Computed values

| compound | symmetry | case | method | result |
|---|---|---|---|---|
| Co3PdNi4 intermetallic | Pmm2, orthorhombic | substitutional Au on the Co site (AuCo) (next to 6 Co, 2 Ni and 4 Pd), 1/12 substitution | r²SCAN | density of states within about 0.4 eV of the Fermi energy 0.940 states/eV per atom; spin polarization near EF -70.75 %; total spin moment ms of the cell 33.92 μB; max. atomic spin moment ms 2.055 μB |
| D022 TaPd3 | I4/mmm | Re substituting for Pd (site 2 of 2), 6.67% Re | HSE06 | density of states within about 0.4 eV of the Fermi energy 0.367 states/eV per atom |
| LaRuIrP2 | I-4m2 | - | HISS | density of states within about 0.4 eV of the Fermi energy 0.289 states/eV per atom |
| Hf2TaSe3Te3 | P3m1, trigonal | - | HSE06+D3(BJ) | density of states within about 0.4 eV of the Fermi energy 0.287 states/eV per atom |
| HfSnS2Te2 | Cm, monoclinic | substitutional Se on the Te site (SeTe) (site 3 of 3), 1/12 substitution | HSE06 | density of states within about 0.4 eV of the Fermi energy 0.180 states/eV per atom |
| La4PdAg3 | Pmm2 | neutral La vacancy (next to 6 Ag and 1 Pd), 32-atom cell | optB88-vdW | density of states within about 0.4 eV of the Fermi energy 0.960 states/eV per atom |
| Ru11Rh3 | P3m1 | Ag substituting for Ru (site 11 of 11), 3.03% Ag | HSE06 | density of states within about 0.4 eV of the Fermi energy 0.692 states/eV per atom |
| HfNbZn2 | P4/mmm | Ta substituting for Hf, 1 in 8 | r²SCAN+SOC | density of states within about 0.4 eV of the Fermi energy 0.546 states/eV per atom |
| In3Te4 | P-43m | Sn substituting for In, 1 in 12 | N12 | density of states within about 0.4 eV of the Fermi energy 0.457 states/eV per atom |
| magnesium bismuth oxide (Mg2BiO4) | I41/amd, tetragonal | neutral O vacancy (VO), calculated in a cell of 28 atoms | HISS | density of states within about 0.4 eV of the Fermi energy 0.169 states/eV per atom |
| SrSnS2F | P4/nmm, tetragonal | - | GGA-PBEsol | density of states within about 0.4 eV of the Fermi energy 0.209 states/eV per atom |
| ZrMo3S7Cl | P1 | middle pair | r²SCAN | density of states within about 0.4 eV of the Fermi energy 0.162 states/eV per atom |